## polar orthorhombic HfO2 (space group Pca2_1), complex of Si substituting for Hf and an O-site vacancy (Si_Hf–V_O), charge -1, spin 1/2, on the O site with 3 Hf at a mean 2.10 Å, about C1 symmetry, nucleus: Hf with 6 O at 2.00 to 2.29 Å, 3.28 Å from the atom with the most spin
DFT-HSE06 results
remark: the electron may be partly the host's own; the isotropic part lacks core polarization
isotropic ¹⁷⁷Hf hyperfine coupling a: 40.4 MHz
axial ¹⁷⁷Hf hyperfine coupling b (A∥ = a + 2b): 3.78 MHz